DFT results

According to LDA, Al3PAs2 (P63mc) has an effective mass of electrons of 0.37 m₀. According to PBEsol, monoclinic YGa$_{2}$Si$_{2}$ (C2/m) has a volumetric mass density of 5.113 g/cc, an avg. NN distance r$_{NN}$ of 2.521 Å, a cell parameter a of 5.636 Å, a lattice parameter b of 5.708 Å, a β angle of the conventional unit cell of 106.2 degrees and a mean distance d$_{avg}$ of the 8 nearest atoms from the Ga site of 2.765 Å.